{"formula": "isolated Ru adatom on one Zn layer pseudomorphic with Cu(111)", "xc": "r2SCAN+rVV10", "remark": "this method missed its lab check on metal adatoms; the adatom is metastable, as it's lower once it enters or rearranges the surface; functionals disagree on its spin; the added element's arrangement is assumed", "adatom binding energy relative to the free atom (negative = bound) [eV]": -3.888}